Calculated properties

formula  symmetry  case  method  remark  result  expt.
KU2O6  P4mm  -  r2SCAN+U  -  energy by which FM order is favored over the best competing order -12 meV per magnetic atom  -
C2Mo2Ta  R-3m, No. 166  -  DFT (r2SCAN)  -  volume 11.9 Å³ per atom  -
SrScCoRuAg  Cmcm  -  DFT (r2SCAN)  -  volumetric mass density 6.44 g/cc; energy relative to the most stable decomposition products 267 meV atom⁻¹; crystal binding energy relative to isolated atoms 4.02 eV/atom; electronic DOS g(EF) 0.56 per eV per atom  -
NiSe5Zr  I4/mmm, No. 139  -  r2SCAN+rVV10  -  volume 21.1 Å³ per atom  -
Mg2NbN3  P42/mmc  -  DFT (r2SCAN)  -  heat of formation -0.77 eV/atom  -
Cu2Ni3S4  P321, No. 150  no spin  r2SCAN+rVV10  -  volume 13.5 Å³ per atom  -
Au3O6Y  P2/m, No. 10  -  DFT (r2SCAN)  -  heat of formation -1.06 eV/atom  -
CoMoNiS4  I-4, No. 82  -  r2SCAN+rVV10  -  heat of formation -0.68 eV/atom  -
Mn2NiSi3  P212121, No. 19  double counting: fixed, bands: pbesol, kelvin: 600  PBEsol+DMFT at 600 K with a fixed double counting, paramagnetic  -  DMFT gap in the paramagnetic phase 0.0 eV; DMFT quasiparticle mass enhancement m*/mb 1.81; Sommerfeld coefficient γ per formula unit from DMFT 24.2 mJ/(mol K²); max. long-lived local moment mz (DMFT, PM phase) 0.89 Bohr magnetons; largest instantaneous local magnetic moment along one axis from DMFT 2.06 Bohr magnetons  -
TiO2  P21/c  -  hybrid DFT (HSE06)  -  calculated band gap 3.92 eV  TiO2 (phase not stated): band gap = 3.2 eV (pure)
GeMn2O6W  P21/c, No. 14  -  hybrid DFT (HSE06)  -  magnetic moment per atom 0.80 μB per atom  -
Ca3Y2Sb4  Cc  -  DFT (r2SCAN)  -  volume 30.1 Å³ per atom  -
MgPtSn2  Cmce  -  DFT (r2SCAN)  -  heat of formation -0.45 eV/atom  -
La2PdIrO6  C2/c  -  DFT (r2SCAN)  -  magnetic moment per atom 0.00 μB per atom  -
Cs2Cr3Se4  Cm  -  DFT (r2SCAN)  -  energy of the FM state above the lowest magnetic order (collinear or noncollinear) 111 meV per magnetic atom  -
NiO6SiY2  P-1, No. 2  -  r2SCAN+U  -  calculated smallest direct gap 3.62 eV  -
InSbSiSn  P3, No. 143  -  r2SCAN+rVV10  -  volumetric mass density 5.19 g/cc; energy relative to the most stable decomposition products 80 meV atom⁻¹; crystal binding energy relative to isolated atoms 3.45 eV/atom; electronic DOS g(EF) 0.05 per eV per atom  -
NiO6Y3  P-1, No. 2  -  r2SCAN+U  -  heat of formation -3.16 eV/atom  -
O5V2Zr  Cc, No. 9  -  r2SCAN+U  -  volume 11.3 Å³ per atom  -
platinum(III) oxide (Pt2O3)  Cmce, No. 64  -  DFT (r2SCAN)  -  heat of formation -0.57 eV/atom  -
CuNi4Pd4  I4/mmm, No. 139  -  DFT (r2SCAN)  -  volumetric mass density 10.49 g/cc; energy relative to the most stable decomposition products 56 meV atom⁻¹; crystal binding energy relative to isolated atoms 4.30 eV/atom; electronic DOS g(EF) 1.08 per eV per atom  -
Ag2Nb2S5  P21/m, No. 11  -  r2SCAN+rVV10  -  magnetic moment per atom 0.00 μB per atom  -
Al2O6SnZn  P-3m1, No. 164  -  r2SCAN+rVV10  -  volumetric mass density 5.01 g/cc; energy relative to the most stable decomposition products 273 meV atom⁻¹; crystal binding energy relative to isolated atoms 5.35 eV/atom; electronic DOS g(EF) 0.06 per eV per atom  -
CCo8F9Mg4NO40Si16  P1, No. 1  -  r2SCAN+U+rVV10  the magnetic order is undecided  maximum local magnetic moment 2.63 Bohr magnetons; magnetisation μ0M 0.30 T; energy by which FM order is favored over the best competing order 0.0 meV per magnetic atom  -
MnTa(110) slab  P4/nmm, No. 129  -  DFT (r2SCAN)  -  work function Φ 4.40 eV  -
Br2CaCl4Gd2KO5Y3  Cm, No. 8  -  hybrid DFT (HSE06)  -  calculated smallest direct gap 0.90 eV; volumetric mass density 3.97 g/cc; energy relative to the most stable decomposition products 59 meV atom⁻¹  -
NaNi3Al4O12  Amm2  -  DFT (r2SCAN)  the magnetic order is undecided  maximum local magnetic moment 1.93 Bohr magnetons; magnetisation μ0M 0.17 T; energy by which FM order is favored over the best competing order 0.0 meV per magnetic atom  -
Al6LiMnRh4  P-3m1, No. 164  -  DFT (r2SCAN)  -  heat of formation -0.87 eV/atom  -
AcFeGe2Ni  I-4m2, No. 119  -  DFT (r2SCAN)  -  maximum local magnetic moment 2.63 Bohr magnetons; magnetisation μ0M 0.00 T; magnitude of the spin polarization at the Fermi level 0.00 %; energy by which FM order is favored over the best competing order -27 meV per magnetic atom  -
Sc2CrCo3  P63/mmc  (10-12) surface  r2SCAN+rVV10  -  work function Φ 3.54 eV  -
Y2GeTe4  P1  -  r2SCAN+rVV10  -  magnetic moment per atom 0.00 μB per atom  -
C2CaO6Sn  Pc, No. 7  -  DFT (r2SCAN)  -  volumetric mass density 3.51 g/cc; crystal binding energy relative to isolated atoms 5.66 eV/atom  -